Simulation summary

## 2H-aluminum phosphide, free holes
r2SCAN with spin–orbit coupling results
Seebeck coefficient (1e+18 cm⁻³ doping, 600 K): 646 μV/K
Seebeck coefficient (1e+19 cm⁻³ doping, 600 K): 448 μV/K
Seebeck coefficient (1e+20 cm⁻³ doping, 600 K): 257 μV/K
Seebeck coefficient (1e+21 cm⁻³ doping, 600 K): 104 μV/K

## rhombohedral AsCa$_{2}$I (R-3m, No. 166), n-type conduction
r2SCAN with spin–orbit coupling results
Seebeck coefficient (1e+18 cm⁻³ doping, 600 K): -598 μV/K
Seebeck coefficient (1e+19 cm⁻³ doping, 600 K): -400 μV/K
Seebeck coefficient (1e+20 cm⁻³ doping, 600 K): -210 μV/K
Seebeck coefficient (1e+21 cm⁻³ doping, 600 K): -68 μV/K